* Al2 Ca1 Te4 (space group P4/nbm): r²SCAN+D4 me* 0.27 m_e
* Ir3RhP8 (space group P1): DFT (PBEsol) me* 1.07 m_e
* F6 Li1 Na1 Te1 (space group P312): DFT (LDA) me* 1.65 m_e
* ordered Rb₀.₅K₁.₅SnI₆ (space group P1): DFT (PBEsol) me* 0.59 m_e
* ordered Ga₀.₅Al₀.₅Se₀.₅S₀.₅ (space group P3m1): HSE06+D3 me* 0.55 m_e
* ordered Ba₁.₅Sr₀.₅Bi₂O₅ (space group Pmc2₁): DFT (PBEsol) me* 0.56 m_e
* Al1 Ga1 S4 Sr1 (space group P4/nbm): DFT (PBEsol) me* 0.37 m_e
* Ag1 Ga1 P2 S6 (space group C2): TASK me* 0.62 m_e
* Br6 Ge2 Pb1 (space group C2/m): mBEEF me* 0.47 m_e
* Hf2 Pt1 S3 Se3 (space group Cm), 2D sheet, 2 layers: r²SCAN+rVV10 (remark: doubtful) me* 0.97 m_e
* Al1 Ga1 Mg1 S2 Se1 Te1 (space group P1): DFT (PBEsol) me* 0.26 m_e
* ordered Al₂Se₂.₅S₀.₅ (space group Cm): LMBJ me* 0.62 m_e
* Al3 As1 B2 P4 (space group Cm): HISS+SOC (remark: doubtful) me* 0.31 m_e
* As2 O3 (space group C2), 2D sheet, 3 layers: r²SCAN+D3(BJ) me* 1.42 m_e
* Ca1 N1 O2 Ta1 (space group I4/mcm): SOGGA me* 0.33 m_e
* CoAsO4 (space group C2/m), sheet, 1 layer: HSE06+D3 me* 0.83 m_e